First-principles data

baddeleyite-type hafnia, W substituting for Hf paired with Sn substituting for Hf, charge -2, spin 1, about C1 symmetry, nucleus: O with 1 W at 1.99 Å, 1 Hf at 2.04 Å and 1 Sn at 2.28 Å, 1.99 Å from the atom with the most spin by r2SCAN on HSE06 geometries (remark: in a test radical the isotropic part was over 25% off the all-electron value) => isotropic part of the ¹⁷O hyperfine tensor -3.47 MHz, anisotropic ¹⁷O hyperfine coupling constant b (A∥ = a + 2b) -2.43 MHz
α-Al2O3 (R-3c), Ge on Al's site next to Mg on Al's site, charge +1, spin 1/2, about C1 symmetry, nucleus: O with 4 Al at 1.87 to 2.03 Å, 2.56 Å from the atom with the most spin by DD-PBE0 on HSE06 geometries (remark: HSE06, which gave the structure, may spread the hole too far) => isotropic part of the ¹⁷O hyperfine tensor -14.1 MHz, anisotropic ¹⁷O hyperfine coupling constant b (A∥ = a + 2b) -17.1 MHz, ∫(ρ↑ − ρ↓) dV over the atom's Voronoi cell 0.095 electrons